First-principles data

LaYSc2O6 (010) (Cm, #8), film 5.1 angstroms in thickness
functional: LDA
conduction band minimum below the vacuum level: 1.81 eV

Sn4GeSeTe4 (Cm, #8)
functional: GGA-PBEsol
unit-cell edge length a: 7.519 Å
b lattice parameter: 4.340 Å
lattice parameter c: 18.02 Å